DFT results

At the DFT (PBEsol) level, HfAl2MgO6 [Pmma] (Pmma-ordered, unlike-pair fraction 67%) (remark: doubtful: it includes the strain energy of another functional's geometry) shows an energy relative to the Imm2 order of -0.688 meV/atom.